Sc2Mn3Ge (space group Ama2) by r²SCAN => magnetic moment 0.0 μB/atom
Y2Al3Si2 (space group C2/m) by r²SCAN => plasma frequency 4.27 eV, rms Fermi velocity 7.02 ×10⁵ m/s, resistivity times mean free path 20.0 ×10⁻¹⁶ Ω m², lowest plasma frequency 3.85 eV, highest plasma frequency 4.58 eV, resistivity times mean free path along best axis 18.1 ×10⁻¹⁶ Ω m²
La4TaN5 (space group I4) by r²SCAN => absorption of a small sphere in water (400 to 700 nm) 8.1 μm²/μm³, absorption of a small sphere in water (700 to 1350 nm) 19 μm²/μm³
GdScGe (space group I4/mmm) by r²SCAN => elastic constant (C11) 129 GPa, elastic constant (C12) 46.8 GPa, elastic constant (C13) 38.5 GPa, elastic constant (C33) 171 GPa, elastic constant (C44) 45.4 GPa, elastic constant (C66) 70.6 GPa
Mg5Pd3 (space group P-62m) by r²SCAN => states at the Fermi level 0.34 per eV per atom
Gd5Po2O10Cl3 (space group C2/m) by r²SCAN => formation energy -2.8 eV/atom
Fe5O2F8 (space group P21/c) by r²SCAN+U => volume 12 Å³/atom
La2Ir4ZnSi3 (space group P-4m2) by r²SCAN => quadrupole coupling size (Zn) 5.12 MHz, highest NQR line (Zn) 1.54 MHz
K2MnHfSe4 (space group P2/m) by r²SCAN+rVV10 => hole mass (along b) 0.57 m_e, hole mass (at 3° from the normal to the bc plane) 4.0 m_e, hole mass (at 3° from c) 15 m_e
ErWC2 (space group Pnma) by r²SCAN => permittivity at 633 nm (ε1) 6.7, permittivity at 633 nm (ε2) 19
Pt8Cu2Ga (space group C2/m) by r²SCAN => colour CIELAB (L*) 86, colour CIELAB (a*) -1, colour CIELAB (b*) 4, colour CIELAB (C*) 4
Y4Pt3Zn (space group Pmm2) by r²SCAN (remark: metallic, and in good metals electrons carry most of the heat) => bulk over shear modulus 3.11, longitudinal sound speed 3.84 km/s, transverse sound speed 1.82 km/s, mean sound speed 2.05 km/s, Debye temperature 216 K, minimum lattice thermal conductivity 0.52 W/(m K)